First-principles data

| Formula | Symmetry | Theory | Result |
|---|---|---|---|
| Mg₄ZrN₄ (magnesium zirconium nitride) | P-1 | r2SCAN meta-GGA | band gap Eg neglecting spin-orbit coupling (r2SCAN) 1.86 eV |
| InV3O8 | P1 | r2SCAN+U | effective density of states at the valence band edge at 300 K 1e+20 cm⁻³; splitting between the top valence band and the next same-spin band 0.17 eV; separation of the valence-band edges of the two spin channels 1.59 eV |